Simulation summary

PBEsol gives randomly distributed substitutional B on C sites in cubic tantalum(IV) carbide [Fm3̄m] (12.0 defects per 100 lattice sites, i.e. 24% of the C sublattice) a shortest distance from B to the nearest B of 3.15 Å, a shortest distance from B to the nearest C of 3.14 Å, a shortest distance from B to the nearest Ta of 2.23 Å, a shortest distance from C to the nearest C of 3.13 Å, a shortest distance from C to the nearest Ta of 2.21 Å and a shortest distance from Ta to the nearest Ta of 3.11 Å.
PBEsol gives randomly placed interstitial B atoms in Ru [P63/mmc] (3.1 per 100 lattice sites) a shortest distance from B to the nearest B of 2.70 Å, a shortest distance from B to the nearest Ru of 1.99 Å and a shortest distance from Ru to the nearest Ru of 2.49 Å.
PBEsol predicts that randomly placed interstitial B atoms in W [Im-3m] (3.0 per 100 lattice sites) has a shortest distance from B to the nearest B of 2.84 Å, a shortest distance from B to the nearest W of 1.97 Å and a shortest distance from W to the nearest W of 2.49 Å.
PBEsol predicts that randomly distributed substitutional B on Si sites in orthorhombic titanium disilicide [Fddd] (11.9 defects per 100 lattice sites, i.e. 18% of the Si sublattice) has a shortest distance from B to the nearest B of 1.68 Å, a shortest distance from B to the nearest Ti of 2.27 Å, a shortest distance from B to the nearest Si of 1.99 Å, a shortest distance from Ti to the nearest Ti of 2.84 Å, a shortest distance from Ti to the nearest Si of 2.41 Å and a shortest distance from Si to the nearest Si of 2.38 Å.
PBEsol predicts that randomly distributed B interstitials in hexagonal titanium [P6₃/mmc] (N_defects/N_sites = 12.0/100) (remark: the lattice partly rebuilt itself on relaxing; a cell changed shape, which a film might not allow) has a shortest distance from B to the nearest B of 2.69 Å, a shortest distance from B to the nearest Ti of 2.10 Å and a shortest distance from Ti to the nearest Ti of 2.43 Å.